Computed values

- RbZnP (P6_3/mmc): r2SCAN meta-GGA formation energy per atom -0.55 eV per atom
- Sr(N3)2 (Fddd): r²SCAN+rVV10 formation energy per atom -0.29 eV per atom; vs expt.: formation enthalpy = 7.2 kJ/mol (298 K)
- CaPd (Pm-3m): BEEF-vdW formation energy per atom -0.72 eV per atom
- ScAlN2 (Pna2_1): r2SCAN meta-GGA formation energy per atom -1.73 eV per atom
- Sr2PdAl2 (C2/c): r2SCAN meta-GGA formation energy per atom -0.49 eV per atom
- La5Ru3Ga2 (I2_13): r2SCAN meta-GGA formation energy per atom -0.53 eV per atom
- AgCuS (Cmcm): HSEsol formation energy per atom -0.22 eV per atom
- Gd3ScTa12O36 (Cm): r2SCAN meta-GGA formation energy per atom -3.27 eV per atom